Computed values

Crystal  Symmetry  Case  measured  Method  Result
YIr2In5  Immm  -  -  r2SCAN meta-GGA  minimum iridium–indium bond distance d_min 2.70 Å; minimum yttrium–iridium bond distance d_min 3.11 Å
Ba2YInSe5  Cmc21  -  -  r2SCAN+rVV10 shifted to the HSE06 gap  long-wavelength refractive index 2.47; ε_∞ 6.09; refractive index at 589 nm 2.72; long-wavelength Δn 0.063; Δn at 589 nm 0.084; E_onset (direct absorption, α = 1/μm) 2.16 eV
rhombohedral BiHfTe  R-3m, rhombohedral  -  -  r2SCAN+rVV10  intensity reflection coefficient at 450 nm 47 %; intensity reflection coefficient at 550 nm 49 %; intensity reflection coefficient at 633 nm 55 %; intensity reflection coefficient at 650 nm 55 %
tetragonal Fe3Si (triiron silicide)  P4/mmm, tetragonal  -  Fe3Si (DO3, Fm-3m): saturation moment per atom 1.2 μB (extrapolated to 0 K)  r2SCAN meta-GGA  magnetic moment per atom 1.78 μ_B/atom
CaBiCuS3  P21/m  -  -  r2SCAN meta-GGA  minimum copper–sulfur bond distance d_min 2.38 Å; minimum bismuth–sulfur bond distance d_min 2.81 Å; minimum calcium–sulfur bond distance d_min 2.92 Å
monoclinic La3Fe2C6  P2_1/m, monoclinic  -  -  r2SCAN meta-GGA  spontaneous magnetization 0.22 T; spin polarisation at the Fermi level -59 %
triclinic Na4SnO4 (sodium orthostannate)  P-1, triclinic  -  -  HSE06 hybrid DFT  calculated band gap 3.77 eV
La3PdCu2In3  P-62m  -  -  r2SCAN meta-GGA  average partial charge on lanthanum by Bader partitioning 1.35 e; average partial charge on palladium by Bader partitioning -1.09 e; average partial charge on copper by Bader partitioning -0.98 e; average partial charge on indium by Bader partitioning -0.34 e
cubic Fr2AgPuBr6  Fm-3m, cubic  -  -  r2SCAN+rVV10  spontaneous magnetization 0.16 T
tetragonal Ta3W2Ir  P4/mmm, tetragonal  -  -  r2SCAN meta-GGA  ħω_p 4.83 eV; √⟨v_F²⟩ 4.40 ×10⁵ m/s; resistivity–mean free path product (ρλ) 10.6 ×10⁻¹⁶ Ω m²; smallest principal plasma frequency 4.34 eV; maximum plasma energy ħω_p 5.05 eV; product of resistivity and electron mean free path along the most favourable axis 9.68 ×10⁻¹⁶ Ω m²
monoclinic YAuSnTe3  P2_1/m, monoclinic  Sn-119 Moessbauer spectrometry  -  r2SCAN+rVV10  δ_IS (Sn, rel. to CaSnO3 or SnO2) 3.71 mm/s; tin quadrupole splitting Δ -0.26 mm/s; V_zz(Sn) 3.13 ×10²¹ V/m²; (V_xx − V_yy)/V_zz at the Sn site 0.14
hexagonal Gd3Mn2C6  P6_3/m, hexagonal  -  -  r2SCAN meta-GGA  elastic modulus c11 237 GPa; elastic modulus c12 114 GPa; elastic modulus c13 52.4 GPa; elastic modulus c33 276 GPa; elastic modulus c44 47.5 GPa
PrAs2  P21/c  -  -  r2SCAN meta-GGA  enthalpy of formation -1.17 eV atom⁻¹
orthorhombic V6GaSi  Amm2, orthorhombic  -  -  r2SCAN meta-GGA  Si 3p PDOS per atom integrated over occupied states 3.2; centroid of the occupied Si 3p PDOS (E_F = 0) -3.76 eV
monoclinic GaCrTe3  P2_1/m, monoclinic  -  -  r2SCAN+rVV10  electron mass parallel to the b-axis 0.91 mₑ; effective mass of electrons at an angle of 7° to the normal of the (100) plane 1.8 mₑ; electron m* at 7° relative to the c axis 6.4 mₑ
monoclinic Li2EuGeSeS3  Cm, monoclinic  -  -  HSE06 hybrid DFT  calculated band gap 2.07 eV